thermal ALD of Ru on Ru(10-15) from Ru(CH2CHCHCH2)(PhEt), then O2 (doses: 10 Pa for 2 s then 100 Pa for 10 s, with 5 s purges, PhEt: ethylbenzene) was studied in a mean-field microkinetic model on rev-vdW-DF2 (worse than guessing on published processes) (remark: this model missed its lab check; every site acts as a step edge in the model; the precursor already loosens a ligand as it lands; the model has no sink for the precursor's carbon, so any that stays limits growth; saturation is unsure, as dense layers rebuild the surface; by-products leave only because the model's crowding weakens their binding; unlimited, CVD-like growth from an endless supply of gas, with solid C favoured), where its net areal density of Ru atoms added per cycle at 200 °C equals 550 atoms/nm², its net areal density of Ru atoms added per cycle at 300 °C equals 670 atoms/nm² and its net areal density of Ru atoms added per cycle at 400 °C equals 160 atoms/nm².